DFT (PBEsol) run on CaMgC₄ [#65] (remark: doubtful: the cell and its end members may not have kept one structure) finished: E_mix (ref. MgC₂ and CaC₂, both P42/mnm) = 7.334 meV atom⁻¹